Calculated properties

Crystal, Case, Functional, Remark, Newly formed Hf-O bond length in the product [Å]
amorphous SiO₂ with 4.1 OH/nm², "reaction O-H* + HfCp2Me2 → O-Hf(C5H5)Me2* + CpH (HfCp2Me2 = bis(cyclopentadienyl)dimethylhafnium), lateral cell area: 1.45 nm²", r2SCAN+rVV10, one patch of a glass that a learned potential made; the slab has a lower form, 1.95